DFT results

HSE06 hybrid DFT run on Ba2V3O9 [P21], Cr substituting for V (site 3 of 3), 1 in 6 (remark: doubtful: differences from other cells or methods may come from unequal k-meshes, smearings or other settings) finished: largest on-site spin moment = 2.534 μB
rVV10 run on NpAl3 [Pm-3m] finished: largest on-site spin moment = 3.517 μB [lab value: ordered moment 1.2 μB (AuCu3 type, for Np, neutron diffraction or Mössbauer)]
r2SCAN meta-GGA run on hexagonal NpBr₃ [P6₃/m], (0001) surface plane, thickness t = 8.7 Å finished: largest on-site spin moment = 3.949 μB
HISS run on orthorhombic Na₂AuCoO₄ [Amm2], (010) surface plane, thickness t = 7.2 Å (remark: not the ground state) finished: largest on-site spin moment = 1.784 μB
HSE03 run on trigonal MnTe₂ [P3̄m1], vanadium-for-Mn substitution, 1 out of 9 finished: largest on-site spin moment = 4.103 μB
SCAN+rVV10 run on monoclinic CaVO₂ [C2/m], Nb_V, 1 out of 8 finished: largest on-site spin moment = 2.461 μB
DFT (PBEsol) run on trigonal BaMnP₂Se₈ [P3̄], (101̄0) surface plane, thickness t = 15.8 Å finished: largest on-site spin moment = 2.719 μB
r2SCAN+D3(BJ)-ATM run on tetragonal Rb₄IrO₄ [I4/m], (100) surface plane, thickness t = 8.2 Å (remark: not the ground state) finished: largest on-site spin moment = 1.329 μB
r2SCAN+rVV10 run on monoclinic KCr₃S₅ [C2/m] (remark: not the ground state) finished: largest on-site spin moment = 3.063 μB
r2SCAN+rVV10 run on hexagonal MnBr₂ [P6₃mc] finished: largest on-site spin moment = 4.511 μB [lab value: MnBr2 (trigonal, P-3m1): ordered moment 5 μB (for Mn, 1.35 K)]
r2SCAN meta-GGA run on monoclinic KGdPdO₃ [C2/m], (100) surface plane, thickness t = 12.5 Å finished: largest on-site spin moment = 6.748 μB
DD-r2SCANH run on litharge (PbO), Ir_Pb, 1 out of 16 (remark: doubtful: differences from other cells or methods may come from unequal k-meshes, smearings or other settings) finished: largest on-site spin moment = 0.669 μB
HSE06 hybrid DFT run on rhombohedral La₂ZnVO₆ [R3̄], (112̄0) surface plane, thickness t = 8.4 Å (remark: doubtful: the result may have an error that comes from the set-up or the analysis) finished: largest on-site spin moment = 0.815 μB
optB88-vdW+U run on Ba2UMnS5O [I4mm] finished: largest on-site spin moment = 4.359 μB
rSCAN run on dittmarite-type KH₂MnPO₅ (remark: not the ground state) finished: largest on-site spin moment = 4.571 μB
HSE06 hybrid DFT run on orthorhombic K₂CuVSe₄ [Fddd], (100) surface plane, thickness t = 5.5 Å finished: largest on-site spin moment = 2.030 μB
N12-SX run on monoclinic Sn₃F₈ [P2₁/c], As_Sn (6-fold site), 1 out of 12 (remark: doubtful: differences from other cells or methods may come from unequal k-meshes, smearings or other settings) finished: largest on-site spin moment = 0.465 μB
DFT (PBEsol) run on monoclinic MgWO₄, Y_Mg, 1 out of 4 (remark: doubtful: differences from other cells or methods may come from unequal k-meshes, smearings or other settings) finished: largest on-site spin moment = 0.200 μB
HSE06 hybrid DFT run on orthorhombic WRh₂Co [Ama2], (010) surface plane, thickness t = 9.2 Å (remark: doubtful) finished: largest on-site spin moment = 1.993 μB
r2SCAN meta-GGA run on trigonal Ba₂NH [P3̄m1], C_N, 1 out of 9 (remark: doubtful: two programs disagree under PBEsol) finished: largest on-site spin moment = 0.338 μB
r2SCAN+rVV10 run on cubic Cs₃SO₄F [P4̄3m], neutral Oᵢ, 36-site supercell (remark: doubtful: differences from other cells or methods may come from unequal k-meshes, smearings or other settings) finished: largest on-site spin moment = 1.544 μB
PBEsol+SOC run on cubic YFeF₆ [Fm3̄m], (001) surface plane, thickness t = 12.3 Å finished: largest on-site spin moment = 4.180 μB, largest orbital moment magnitude on any atom = 0.013 μB
HSE06 hybrid DFT run on tetragonal FeCoPt₂ [I4/mmm], (100) surface plane, thickness t = 3.8 Å (remark: doubtful: the result may have an error that comes from the set-up or the analysis) finished: largest on-site spin moment = 3.553 μB
DFT (PBEsol) run on orthorhombic Li₂BF₅ [Fddd], Ge_B, 1 out of 4 (remark: doubtful: two programs disagree under PBEsol) finished: largest on-site spin moment = 0.132 μB
BLYP run on cubic Mn₂CoAl [F4̄3m] (remark: doubtful: the moment doesn't fit the electron count, so bands are partly filled on this k-mesh) finished: largest on-site spin moment = 3.009 μB
r2SCAN meta-GGA run on Np2Pd2In [P4/mbm] (remark: not the ground state) finished: largest on-site spin moment = 3.769 μB
optB86b-vdW run on NaBa3Ru2O9 [P63/mmc] (remark: not the ground state) finished: largest on-site spin moment = 1.515 μB
HSE06 hybrid DFT run on monoclinic VTaO₄ [P2₁/c], (001) surface plane, thickness t = 10.0 Å finished: largest on-site spin moment = 1.658 μB
AK13 run on tetragonal Cu₂ZnO₄ [I4₁/amd] (remark: not the ground state) finished: largest on-site spin moment = 0.919 μB
HSE06 hybrid DFT run on monoclinic Ca₄CoNiO₆ [C2/m] finished: largest on-site spin moment = 0.967 μB
HISS run on Sr2Mn2SnO8 [C2/m], (110) surface, 10.4 Å film finished: largest on-site spin moment = 2.780 μB
r2SCAN meta-GGA run on monoclinic GeSb₄S₇ [P2₁/m], P_S (site 6 of 7), 1 out of 28 finished: largest on-site spin moment = 0.178 μB